DFT results

We ran r²SCAN on Y4CoSe3 [Pm-3m] and found that its formation energy is -1.41 eV atom⁻¹. We ran r²SCAN on Au1 Nb6 Rh1 [#200] and found that its formation energy is -0.22 eV atom⁻¹. We ran r²SCAN on Cu4SbP10 [R3m] and found that its formation energy is -0.13 eV atom⁻¹. We ran r2SCAN+U on MnGeO3 [C2/c] and found that its formation energy is -2.00 eV atom⁻¹. We ran r²SCAN on PtTl [P6/mmm] (no spin) and found that its formation energy is -0.16 eV atom⁻¹. When As2 La1 Li3 [#164] is calculated with HSE06+D3, the formation energy is -1.25 eV atom⁻¹. We ran r²SCAN on As1 O4 V1 [#60] and found that its formation energy is -1.83 eV atom⁻¹. When Fe3 Ge1 Ta2 [#194] is calculated with r²SCAN, the formation energy is -0.24 eV atom⁻¹. We ran r²SCAN on In2 Se4 Te1 [#87] and found that its formation energy is -0.50 eV atom⁻¹. We ran r2SCAN+rVV10 on Ag2In2GeS6 [Cc] and found that its formation energy is -0.52 eV atom⁻¹. When Ca3Mo2O7 [Cmc21] is calculated with r2SCANh, the formation energy is -2.71 eV atom⁻¹. We ran r2SCAN+rVV10 on Bi1 Ca1 O6 Sr1 Y1 [#2] and found that its formation energy is -2.73 eV atom⁻¹. We ran r2SCAN+U+rVV10 on Ni4ScSb3O12 [P1] and found that its formation energy is -1.68 eV atom⁻¹. We ran r²SCAN on N20 Nb15 Os1 [#8] and found that its formation energy is -1.10 eV atom⁻¹. When Ti3Nb2 [I4/mmm] is calculated with optB86b-vdW, the formation energy is 0.07 eV atom⁻¹. We ran r2SCAN+rVV10 on Ir1 Sr3 [#62] and found that its formation energy is -0.14 eV atom⁻¹.